formula & space group & case & method & computed band gap [eV] \\
\hline
La2RhPtP2 & P-6m2 & (11-20) surface, 6.2 Å film & r2SCAN+D3(BJ) & 0.00 \\
(110)-oriented ScZr$_2$Zn$_3$ surface & No. 123 & 9.3 Å thick layer & hybrid DFT (HSE06) & 0.00 \\
(11$\bar{2}$0)-oriented CaRu$_2$O$_6$ surface & No. 162 & 10.4 Å thick layer & PBEsol+DMFT & 0.00 \\
LiRhS$_2$ & No. 164 & - & r2SCAN+rVV10 & 1.07 \\